Q: What does HSE06+SOC give for the junction between GaSb and In0.625Al0.25Ga0.125As on GaSb(001)?
A: The electron barrier from the first layer into the second is -0.603 eV, the hole barrier from the first layer into the second is 0.588 eV, the calculated first layer's gap is 0.589 eV and the calculated second layer's gap is 0.575 eV.

Task: estimate the a dielectric-dependent hybrid+SOC result for the junction between β-Al0.25In0.25Ga1.5O3 and β-Al0.25Ga1.75O3 on β-Al0.5In0.25Ga1.25O3(−201).
Answer: electron barrier from the first layer into the second 0.0438 eV, calculated first layer's gap 5.00 eV and calculated second layer's gap 5.14 eV

Q: What does HSE06+SOC give for the junction between Zn0.75Cd0.25S0.1875Se0.125Te0.6875 and Zn0.75Cd0.25S0.625Se0.375 on Zn0.6875Cd0.3125Se(001)?
A: The electron barrier from the first layer into the second is -0.304 eV, the hole barrier from the first layer into the second is 1.02 eV, the calculated first layer's gap is 1.53 eV and the calculated second layer's gap is 2.25 eV.

Q: What does HSE06+SOC give for the junction between Si0.6875Ge0.3125 and Si0.375Ge0.625 on Si(001)?
A: The electron barrier from the first layer into the second is 0.125 eV, the hole barrier from the first layer into the second is -0.328 eV, the calculated first layer's gap is 0.896 eV and the calculated second layer's gap is 0.693 eV.

Q: What does HSE06+SOC give for the junction between InAs0.125Sb0.875 and InSb on InSb(110) (remark: a layer has next to no gap)?
A: The electron barrier from the first layer into the second is 0.228 eV, the hole barrier from the first layer into the second is -0.0234 eV, the calculated first layer's gap is -0.127 eV and the calculated second layer's gap is 0.0771 eV.

Task: estimate the HSE06+SOC result for the junction between In0.6875Ga0.3125As and In0.375Al0.625As0.875Sb0.125 on In0.5Al0.5As(001).
Answer: electron barrier from the first layer into the second 0.766 eV, hole barrier from the first layer into the second 0.157 eV, calculated first layer's gap 0.479 eV and calculated second layer's gap 1.40 eV

Q: What does HSE06+SOC give for CdSe0.125Te0.875/CdTe on CdTe(001)?
A: The electron barrier from the first layer into the second is 0.154 eV, the hole barrier from the first layer into the second is -0.0287 eV, the calculated first layer's gap is 1.14 eV and the calculated second layer's gap is 1.27 eV.

Task: estimate the HSE06+SOC result for the junction between Al0.1875Ga0.8125N and Al0.8125Ga0.1875N on Al0.1875Ga0.8125N(0001).
Answer: electron barrier from the first layer into the second 0.815 eV, calculated first layer's gap 3.60 eV and calculated second layer's gap 4.77 eV

Task: estimate the HSE06+SOC result for the junction between In0.5Al0.125Ga0.375As and In0.875Ga0.125P on In0.375Ga0.625As(001).
Answer: electron barrier from the first layer into the second 0.171 eV, hole barrier from the first layer into the second 0.423 eV, calculated first layer's gap 0.858 eV and calculated second layer's gap 1.45 eV

Q: What does HSE06+SOC give for the junction between In0.3125Ga0.6875As and Al0.75Ga0.25As0.9375P0.0625 on GaAs(001)?
A: The electron barrier from the first layer into the second is 0.514 eV, the hole barrier from the first layer into the second is 0.576 eV, the calculated first layer's gap is 0.878 eV and the calculated second layer's gap is 1.97 eV.

Q: What does HSE06+SOC give for the junction between GaSb and In0.1875Al0.8125As0.5Sb0.5 on GaSb(001)?
A: The electron barrier from the first layer into the second is 0.217 eV, the hole barrier from the first layer into the second is 0.594 eV, the calculated first layer's gap is 0.589 eV and the calculated second layer's gap is 1.40 eV.

Task: estimate the HSE06+SOC result for the junction between GaSb and Al0.1875Ga0.8125Sb on Al0.1875Ga0.8125Sb(110).
Answer: electron barrier from the first layer into the second 0.129 eV, hole barrier from the first layer into the second 0.0937 eV, calculated first layer's gap 0.562 eV and calculated second layer's gap 0.785 eV

Q: What does HSE06+SOC give for the junction between GaAs and Si0.09375Ge0.90625 on GaAs(110) (remark: this method failed a lab check: barrier for electrons)?
A: The electron barrier from the first layer into the second is -0.0259 eV.

Q: What does HSE06+SOC give for Ge/Si0.15625Ge0.84375 on Si(001)?
A: The electron barrier from the first layer into the second is -0.0787 eV, the hole barrier from the first layer into the second is 0.176 eV, the calculated first layer's gap is 0.455 eV and the calculated second layer's gap is 0.552 eV.

Task: estimate the HSE06+SOC result for the junction between InAs and In0.625Al0.375As on InAs(001).
Answer: electron barrier from the first layer into the second 0.471 eV, hole barrier from the first layer into the second 0.0742 eV, calculated first layer's gap 0.300 eV and calculated second layer's gap 0.845 eV

Q: What does HSE06+SOC give for the junction between In0.5625Ga0.4375As and In0.75Al0.25As0.625P0.375 on InP(001)?
A: The electron barrier from the first layer into the second is 0.368 eV, the hole barrier from the first layer into the second is 0.266 eV, the calculated first layer's gap is 0.601 eV and the calculated second layer's gap is 1.23 eV.

Q: What does HSE06+SOC give for the junction between Al0.125Ga0.875As and GaAs0.5P0.5 on GaAs(001)?
A: The electron barrier from the first layer into the second is 0.221 eV, the hole barrier from the first layer into the second is 0.0741 eV, the calculated first layer's gap is 1.44 eV and the calculated second layer's gap is 1.73 eV.

Q: What does HSE06+SOC give for the junction between In0.9375Ga0.0625As and InAs0.5P0.5 on GaSb(110)?
A: The electron barrier from the first layer into the second is 0.159 eV, the hole barrier from the first layer into the second is 0.153 eV, the calculated first layer's gap is 0.214 eV and the calculated second layer's gap is 0.526 eV.

Q: What does HSE06+SOC give for the junction between Ge and Si0.09375Ge0.90625 on Ge0.875Sn0.125(001)?
A: The electron barrier from the first layer into the second is 0.0806 eV, the hole barrier from the first layer into the second is 0.0479 eV, the calculated first layer's gap is 0.401 eV and the calculated second layer's gap is 0.530 eV.

Task: estimate the HSE06+SOC result for the junction between In0.1875Al0.0625Ga0.75N and In0.0625Ga0.9375N on GaN(10−10).
Answer: electron barrier from the first layer into the second 0.225 eV, calculated first layer's gap 2.71 eV and calculated second layer's gap 2.99 eV

Q: What does a dielectric-dependent hybrid+SOC give for the junction between KTaO3 and PbHf0.75Ti0.25O3 on YInO3(001) (remark: this method failed a lab check: barrier for electrons)?
A: The electron barrier from the first layer into the second is 0.324 eV.

Task: estimate the HSE06+SOC result for the junction between In0.5Al0.5As and In0.5Ga0.5As on InP(001).
Answer: electron barrier from the first layer into the second -0.501 eV, hole barrier from the first layer into the second -0.276 eV, calculated first layer's gap 1.43 eV and calculated second layer's gap 0.652 eV

Q: What does HSE06+SOC give for the junction between Zn0.375Cd0.625Se and Cd0.5625Mg0.4375S0.1875Se0.8125 on Zn0.625Cd0.375Se(001)?
A: The electron barrier from the first layer into the second is 0.276 eV, the hole barrier from the first layer into the second is 0.404 eV, the calculated first layer's gap is 1.60 eV and the calculated second layer's gap is 2.28 eV.

Task: estimate the HSE06+SOC result for the junction between Zn0.1875Cd0.8125Se and Cd0.9375Mg0.0625S0.9375Se0.0625 on InP(001).
Answer: electron barrier from the first layer into the second 0.0933 eV, hole barrier from the first layer into the second 0.586 eV, calculated first layer's gap 1.46 eV and calculated second layer's gap 2.14 eV

Task: estimate the a dielectric-dependent hybrid+SOC result for the junction between LaScO3 and Ba0.5Sr0.5Hf0.25Sn0.75O3 on Ba0.5Sr0.5Hf0.25Sn0.75O3(001) (remark: this method failed a lab check: barrier for electrons).
Answer: electron barrier from the first layer into the second -1.74 eV

Q: What does HSE06+SOC give for Ge/Si0.84375Ge0.15625 on Si(001)?
A: The electron barrier from the first layer into the second is -0.349 eV, the hole barrier from the first layer into the second is 0.895 eV, the calculated first layer's gap is 0.455 eV and the calculated second layer's gap is 1.00 eV.

Q: What does HSE06+SOC give for the junction between In0.9375Al0.0625Sb and InSb on InSb(001)?
A: The electron barrier from the first layer into the second is -0.0664 eV, the hole barrier from the first layer into the second is -0.0163 eV, the calculated first layer's gap is 0.160 eV and the calculated second layer's gap is 0.0771 eV.

Q: What does HSE06+SOC give for GaAs0.4375P0.5625/In0.0625Al0.9375As0.0625P0.9375 on In0.0625Al0.9375P(001)?
A: The electron barrier from the first layer into the second is -0.562 eV, the hole barrier from the first layer into the second is 0.793 eV, the calculated first layer's gap is 1.97 eV and the calculated second layer's gap is 2.20 eV.

Task: estimate the HSE06+SOC result for the junction between InAs and AlSb on GaSb(001).
Answer: electron barrier from the first layer into the second 1.39 eV, hole barrier from the first layer into the second -0.195 eV, calculated first layer's gap 0.263 eV and calculated second layer's gap 1.46 eV
When the interface of AlSb with InAs is measured, the conduction band offset is 1.35 eV (in size). When the interface of InAs with AlSb is measured, the valence band offset is 0.11 eV (AlSb's edge is the higher, 300 K).

Q: What does HSE06+SOC give for the junction between In0.375Ga0.625As0.4375Sb0.5625 and In0.5Al0.5As0.9375Sb0.0625 on InAs0.9375Sb0.0625(001)?
A: The electron barrier from the first layer into the second is 0.168 eV, the hole barrier from the first layer into the second is 0.431 eV, the calculated first layer's gap is 0.276 eV and the calculated second layer's gap is 0.874 eV.

Q: What does HSE06+SOC give for the junction between In0.5625Al0.4375As0.9375Sb0.0625 and In0.625Ga0.375As on InP(001)?
A: The electron barrier from the first layer into the second is -0.481 eV, the hole barrier from the first layer into the second is -0.154 eV, the calculated first layer's gap is 1.17 eV and the calculated second layer's gap is 0.536 eV.

Q: What does HSE06+SOC give for the junction between CdS0.8125Se0.1875 and MgSe on InP(001)?
A: The electron barrier from the first layer into the second is 1.23 eV, the hole barrier from the first layer into the second is 0.384 eV, the calculated first layer's gap is 1.90 eV and the calculated second layer's gap is 3.52 eV.